First-principles data

B<sub>2</sub>NP [Pmm2], at 1 GPa by GFN1-xTB (tight binding) (remark: doubtful) → mean atomic volume 11.3 Å3/atom
β-N<sub>4</sub>Sn<sub>3</sub>, +1% biaxial strain in the (0001) plane by PBEsol+D3 → strain energy E<sub>s</sub> 2.167 meV per atom, average in-plane stress (σ<sub>xx</sub> + σ<sub>yy</sub>)/2 (tensile > 0) 2.038 GPa